Calculated properties

crystal; space group; case; theory; remark; result
homogeneous gas reaction WOF₄ + SiCl₂ → WO(SiCl₂F)F₃ (bond insertion); -; -; PW6B95-D3(BJ)//ωB97X-D3(BJ); the same calculation in ωB97M-V missed its lab check on activation energies; Δ‡H at 298 K (singlet PES, referenced to separated reactants) -18.1 kJ/mol
CH3 adsorbed on Si-terminated PtSi(011) (axes b < a < c); -; -; detailed balance with unit sticking on RPBE//rev-vdW-DF2; the same calculation in rev-vdW-DF2 missed its lab check on binding energies; "log10 of the desorption rate constant in s⁻¹ at 200 °C -10.7; log10 of the desorption rate constant in s⁻¹ at 300 °C -6.0; log10 of the desorption rate constant in s⁻¹ at 400 °C -2.8"
pair of neutral Cu and Nb atoms in vacuum; -; lowest-lying state found, central collision (b = 0), energy in the centre-of-mass frame; scalar-relativistic PBE0; not checked against measurements; "minimum internuclear distance at a collision energy of 1000 eV 0.604 Å; minimum internuclear distance at a collision energy of 3000 eV 0.4255 Å"
polar o-HfO₂ with 3.12% of the cations replaced by Ca and 1.56% of the O sites left vacant as compensation; -; (001) film, 0% biaxial strain, Hf₃₁CaO₆₃ SQS cell, homogeneous polarization switching via the tetragonal phase; r2SCAN+rVV10; "this method missed its lab check; real films switch at far lower fields"; "intrinsic coercive field from the maximum slope of the switching path, forward 15.2 MV/cm; ideal coercive field from the steepest point of the switching energy profile, backward 12.4 MV/cm"
aqueous Si(OSiH₃)(NH₂)₂-NHSiH₃ + H₃PO₄ reaction (Si–N cleavage, silicon oxynitride cluster model); -; 3 additional explicit H₂O, etchant at 1 mol L⁻¹, associative reaction path; ωB97M-V/C-PCM//B3LYP-D4; this method missed its lab check; "Gibbs free energy of the reactant complex relative to the separated reactants at 25 °C 13.7 kJ/mol; Gibbs energy of activation Δ‡G for TS1 measured from the isolated reactants (formation of the Si-O bond, 25 °C) 18.8 kJ/mol; relative Gibbs energy of intermediate 1 (adduct, 25 °C, separated reactants = 0) -19.9 kJ/mol; G_rel of the 2nd TS (H transfer, 25 °C, reference: reactants at infinite separation) -9.8 kJ/mol; Gibbs free energy of the second intermediate (adduct) relative to the separated reactants at 25 °C -45.7 kJ/mol; Gibbs free energy of TS3 (Si-O bond formation) relative to the separated reactants at 25 °C -26.3 kJ/mol"
fcc Au; -; -; RPBE + Boltzmann transport; -; "phonon-limited electrical resistivity at 295 K 3.29 μΩ·cm; phonon-limited electrical resistivity at 373 K 4.18 μΩ·cm; phonon-limited electrical resistivity at 673 K 7.56 μΩ·cm"
Sr+Sn co-substituted GaN in the zinc blende structure (cation site fractions: Sr 8.33%, Sn 8.33%); -; σ = 0, single SQS configuration, Ga₄₀Sr₄Sn₄N₄₈; r2SCAN+rVV10; -; "effective coordination number of Ga 4.0; average bond length of Ga 1.957 Å; effective coordination number of Sn 4.0; average bond length of Sn 2.063 Å; effective coordination number of Sr 4.0; average bond length of Sr 2.382 Å"
gaseous MoOBr2; -; 10 Pa in 100 Pa of N2; unimolecular rate theory on r2SCAN-D4//PBE0-D3(BJ); the same calculation in ωB97M-V missed its lab check on main-group rates; "log10 of the upper limit to the total single-step unimolecular decomposition rate in s⁻¹ at 100 °C -38.3; log10 of the upper limit to the total single-step unimolecular decomposition rate in s⁻¹ at 200 °C -27.6; log10 of the upper limit to the total single-step unimolecular decomposition rate in s⁻¹ at 300 °C -20.7; log10 of the upper limit to the total single-step unimolecular decomposition rate in s⁻¹ at 400 °C -15.9"
zincite (ZnO); -; defect pair of a N-on-O substitution and an Al-on-Zn substitution, charge 0, Cs symmetry, local vibrational mode: the 6th highest of 9, mainly a stretch of Zn-N; r²SCAN; may lie within the host's longitudinal optical band; "fraction of the mode's kinetic energy localized on the defect's N atom 0.72; fractional contribution to the kinetic energy of the mode from one oxygen atom located 1.81 Å from the defect aluminum 0.04; kinetic energy distribution (KED) fraction for one zinc atom 1.95 Å from the defect's nitrogen 0.03; angle of the mode eigenvector to the crystallographic c axis at the defect's nitrogen atom 18 deg"
the gas-phase reaction Ti(OiPr)4 + NH3 → Ti(NH2)(OiPr)3 + iPrOH; -; -; transition-state theory on PBE0-D3(BJ); "not checked against measurements; the saddle lies below the separated products; the barrier from the reactants' complex may be much higher"; "log10 of the rate per molecule in s⁻¹ at a co-reactant partial pressure of 100 Pa and 200 °C -3.9; log10 of the rate per molecule in s⁻¹ at a co-reactant partial pressure of 100 Pa and 300 °C -2.8; log10 of the rate per molecule in s⁻¹ at a co-reactant partial pressure of 100 Pa and 400 °C -2.0"
4H-SiC; P63mc; Mg on Si's site next to interstitial H, 4H polytype, charge 0, C1 but nearly Cs symmetry, atom: the defect's H, with 1 C and 1 Mg as neighbours; r²SCAN; -; angle at the hydrogen atom between its bonds to C and Mg 132 deg
Ru(0001)-(2×2) with 0.25 ML of O in hcp sites; -; intact adsorbed InCl3, coverage 0.99 × 10¹⁴ cm⁻²; r2SCAN on r2SCAN+rVV10 geometries; "partly dissociated, with a bond stretched by over 18%; at best metastable, as a reacted form is lower"; electron work function (EWF) with adsorbate 6.02 eV
8-formula-unit anatase TiO₂ cell containing 1 substitutional Al_Ti and 1 interstitial Li_i; -; minimum-energy configuration among those examined, symmetry P222, at zero applied stress; r2SCAN+rVV10; not checked against measurements; "average Ti bond length 1.948 Å; shortest Ti bond length 1.915 Å; effective coordination number of Ti 6; largest deviation of Ti from its ideal lattice site 0.03 Å; average Al bond length 1.905 Å; shortest Al bond length 1.904 Å"
reaction Al(CH3)* → Al* + CH3* on Al/Sc-terminated Al3Sc(111) precovered with 9.5 C per nm²; -; A = 1.16 nm²; optB88-vdW//rev-vdW-DF2; "this method puts whole depositions too far uphill; the surface itself rearranges; the layer rearranges into a higher form than its reference, and a lower one may exist; the layer rearranges into a lower form than its reference; an adsorbed state may be short-lived; the layer has a lower arrangement that the search missed; may include a further rebuilding of the surface; the products may have a lower form, or attract"; ΔE_rxn (species adsorbed separately) 1.21 eV
gaseous Ti(OMe)4(PH3); -; -; PBE0-D3(BJ); -; "Ti-O bond length (central atom to ligand) 1.798 Å; Ti-P bond length (central atom to ligand) 3.742 Å; intrinsic atomic orbital (IAO) charge of the central Ti atom 1.50 e; Bader partial charge on the Ti centre 2.32 e"
amorphous mixed oxide of indium, gallium and zinc in the atomic proportions 2:1:1; -; "Zn atom (bonded to 4 O; 2.55 Å from the defect) at interstitial H (charge +1; as a hydroxyl; nearest metals Zn at 2.5 Å, In at 2.7 Å, In at 2.8 Å, In at 3.2 Å and In at 3.2 Å)"; HSE06 on r2SCAN geometries; "such values missed their lab check; a learned potential made the glass"; ⁶⁷Zn quadrupolar coupling constant C_Q 20.8 MHz
amorphous Si₃N₄, surface groups: 4.3 NH₂/nm² + 4.3 NH/nm²; -; "reaction [C2H3O2]* + HfCp2Me2 → Me* + [C2H3O2]Hf(C5H5)2Me (HfCp2Me2 = bis(cyclopentadienyl)dimethylhafnium) at a full inhibitor layer of acetic acid (bound by AcOH + NH2* → C2H3O2* + NH3; 4.3 per nm²), lateral cell area 1.16 nm², under 10 Pa of gas"; transition-state theory on r2SCAN+rVV10; "not checked against measurements; from a constrained structure, not a true saddle; its edge-sharing tetrahedra may be unusually reactive; one patch of a glass that a learned potential made; other bonds change too; the slab has a lower form; the true top may be higher; with estimated vibrations"; "lg(r_net / s⁻¹) per site, competing pathways excluded, T = 150 °C -23.8; lg(r_net / s⁻¹) per site, competing pathways excluded, T = 250 °C -19.8; lg(r_net / s⁻¹) per site, competing pathways excluded, T = 350 °C -17.1"
amorphous mixed oxide of indium, gallium and zinc in the atomic proportions 1:4:1; -; O atom (bonded to 1 In, 2 Ga and 1 Zn at 1.86 to 2.33 Å), non-defective cell, melt-quench realization 1; r2SCAN with semicore states; "such values missed their lab check; a learned potential made the glass"; oxygen-17 quadrupolar coupling C_Q -3.40 MHz
BN; P6₃mc; 1/3[1̄21̄0](101̄0) slip, glide between the more closely spaced pair of atomic layers, 0.73 Å apart; r²SCAN; -; magnitude of the slip vector 2.544 Å
bare m-HfO₂(001) surface; -; ordered monolayer of the carboxylic acid C5H10O2 (R-COOH → RCOO* + H*, R = butyl, H* on a surface anion), 2.53 × 10¹⁴ molecules/cm², 2 per cell; r2SCAN+rVV10 on rev-vdW-DF2 geometries; "not checked against measurements; includes a rearrangement of the surface"; grafting energy per molecule from the vapour onto the ungrafted surface (favourable when negative) -3.25 eV
As2Se3; C2/m; Al on As's site, on the 4i site with 6 Se neighbours at a mean 2.68 Å, with the pure elements as reservoirs; rev-vdW-DF2 with HSE06 band edges; not checked against measurements; "defect formation enthalpy with the Fermi energy at midgap -1.86 eV; most stable charge state with the Fermi level at midgap 0.00 e"
ZnCl₂ adsorbed on the hydroxylated α-Al₂O₃ (0001) surface (15.3 bridging OH nm⁻²); -; 0.73 intact molecules per nm²; ωB97M-V//r2SCAN+rVV10; not checked against measurements; ΔE_ads (negative means binding) -1.84 eV
NaCl-type AlN with La substituting 8.33% of the cations; -; σ = 0, single SQS configuration, Al₄₄La₄N₄₈; LDA; the same calculation in r2SCAN+rVV10 missed its lab check; energy relative to the wurtzite-type (B4) structure 378.2 meV per formula unit
fcc Cs; -; geometry optimized at the r²SCAN level; PBEsol + Boltzmann transport with a constant mean free path; not checked against measurements; "Δρ⊥/ρ0 (orbital, averaged over three axes, Bλ = 100 T·nm) 0.11 %; Δρ⊥/ρ0 (orbital, averaged over three axes, Bλ = 1000 T·nm) 3.7 %; ordinary (orbital) longitudinal magnetoresistance averaged over three axes at a field–mean-free-path product of 100 T nm 0.18 %; ordinary (orbital) longitudinal magnetoresistance averaged over three axes at a field–mean-free-path product of 1000 T nm 5.2 %"
OsAl; Pm-3m; B trapped at a vacancy of Al; r2SCAN+rVV10 on rescaled r2SCAN geometries; "not checked against measurements; the lone vacancy reconstructs, with one Os atom moved from its own site to a site of Al"; "log₁₀(N_vac/N_host) for a trapped B fraction of 0.5 at T = 100 °C -30.2; log₁₀(N_vac/N_host) for a trapped B fraction of 0.5 at T = 400 °C -16.9; log₁₀(N_vac/N_host) for a trapped B fraction of 0.5 at T = 800 °C -10.7"
interstitial Zn atom in sp²-bonded a-BN; -; charge state 0, ground-state site in each structural model, averaged over models; HSE06 on r2SCAN geometries; "not checked against measurements; the glass is a bond-switching model; the glass settled further in some cells"; dissolution energy with respect to a free Zn atom -1.38 eV
antiferrodistortive SrTiO₃; -; Cu-on-Ti substitution, charge -1, spin 1, about C1 symmetry, nucleus: Sr with 12 O at 2.67 to 2.87 Å, 3.34 Å from the atom with the most spin, mean of 6 alike; r2SCAN on HSE06 geometries; some of the distortion may be the host's own; "⁸⁷Sr QCC (eQV_zz/h) -4.72 MHz; net spin within the atom's Voronoi cell -0.002 electrons"
initially clean bixbyite Y₂O₃(111) after adsorption of 9.3 HF/nm²; -; cell area 1.94 nm²; RPBE//r2SCAN+rVV10; a rebuilt layer, which a real surface needn't reach; vacuum-level shift ΔE_vac from the unmodified surface, with the slab-interior potential as reference -0.22 eV
Al₂O₃/Al₀.₂₅Ga₀.₇₅N(0001) stack; -; "added F atom (bonded to 3 Al at 1.75 to 2.07 Å; 1.1 Å into the amorphous Al2O3 from the interface at the N face (000-1) of Al0.25Ga0.75N) at an O vacancy with added 2 F (charge 0; 1.2 Å into the amorphous Al2O3 from the interface at the N face (000-1) of Al0.25Ga0.75N) in a stack"; PBEsol ΔSCF on HSE06 geometries; "atoms' shifts narrowly missed their lab check; one small model of the interface; the glass has partly ordered"; F 1s CEBE relative to Ev of Al₀.₂₅Ga₀.₇₅N, calibrated using a single measured line 685.60 eV
amorphous In-Ga-Zn oxide (In:Ga:Zn = 4:1:1); -; "In atom (bonded to 6 O; 3.58 Å from the defect) at interstitial H (charge -1; as H on metal; nearest metals In at 1.9 Å, In at 2.0 Å, Ga at 2.8 Å, In at 3.0 Å and In at 3.1 Å)"; HSE06 on r2SCAN geometries; "such values missed their lab check, which had only other elements; a learned potential made the glass; usually not the lowest form at this charge"; ¹¹⁵In quadrupolar coupling constant C_Q 84 MHz
gas-phase reaction BEt2 → BEt + Et; -; -; r2SCAN-D4//PBE0-D3(BJ); not checked against measurements; bond dissociation enthalpy (BDE) at 298 K 321.5 kJ/mol
amorphous mixed oxide of indium, gallium and zinc in the atomic proportions 2:2:1; -; "Ga atom (neighbours O at 1.90, 1.91, 1.95 and 1.97 Å; H at 1.67 Å; nearest metal Zn at 2.88 Å; 1.67 Å from the defect) at interstitial H (charge -1; as H on metal; nearest metals Ga at 1.7 Å, Zn at 1.7 Å, In at 3.0 Å, Ga at 3.0 Å and In at 3.2 Å)"; LAK ΔSCF on r2SCAN geometries; "not checked against measurements; a learned potential made the glass; usually not the lowest form at this charge; includes a lasting rearrangement of the glass; without the cell's charged background, about 0.2 eV higher per unit of positive charge"; Ga 2p core-level shift (CLS) from the mean Ga binding energy in the pristine film -0.16 eV